| formula | space group | functional | remark | magnetic moment [μB/atom] |
|---|---|---|---|---|
| CuPtSbSe3 | P21, No. 4 | r2SCAN meta-GGA | - | 0.00 |
| EuS2Sr | R-3m, No. 166 | r2SCAN+rVV10 | the magnetic order is undecided | 1.75 |
| F6HgRe | P4/m, No. 83 | r2SCAN meta-GGA | - | 0.00 |
| LaLiMo2O8 | C2, No. 5 | r2SCAN meta-GGA | - | 0.00 |
| AgBe2BSe4 | I-42m | HSEsol | - | 0.00 |
| Ag3Cs3Sb2 | R-3m, No. 166 | r2SCAN meta-GGA | - | 0.00 |
| AuBr | Cmme, No. 67 | r2SCAN+rVV10 | - | 0.00 |
| MgOsSi | P4/nmm, No. 129 | r2SCAN meta-GGA | - | 0.00 |